ferroelectric LiTaO3 (R3c) | PBEsol | calculated minimum direct energy gap: 3.654 eV; vs expt.: smallest direct gap 4.9 eV (298 K)
ordered Mg<sub>0.5</sub>Cd<sub>0.5</sub>S<sub>0.5</sub>Se<sub>0.5</sub>(11-20) surface (R3m), 8.3 Å film | PBEsol | calculated minimum direct energy gap: 2.165 eV